First-principles data

WMoPt2 (Pmmm) by DFT-PBEsol -> electrical resistivity at 300 K 24 uOhm cm
Hf2TiSi6 (No. 21) by DFT-PBEsol -> electrical resistivity at 300 K 16 uOhm cm
SrAu5 (F-43m) by DFT (r2SCAN) -> electrical resistivity at 300 K 31 uOhm cm
AgGa (No. 166) by DFT-PBEsol -> electrical resistivity at 300 K 9 uOhm cm
Ca2PtRh3 (No. 166) by DFT (r2SCAN) -> electrical resistivity at 300 K 23 uOhm cm
MgCuPdAu (No. 47), constrained to the MgPtPdAu lattice by DFT (r2SCAN) -> electrical resistivity at 300 K 5 uOhm cm
NbWCN (No. 31) by DFT (r2SCAN) (remark: doubtful) -> electrical resistivity at 300 K 22 uOhm cm
MgYPdAg (F-43m) by DFT-PBEsol -> electrical resistivity at 300 K 21 uOhm cm